Calculations on MgIrF6 (magnesium iridium fluoride) in #148 with r2SCAN meta-GGA yield an Ir-site μ_spin magnitude (incl. SOC) of 0.06 μB and a total spin magnetic moment with spin-orbit coupling of 0.12 μB per formula unit.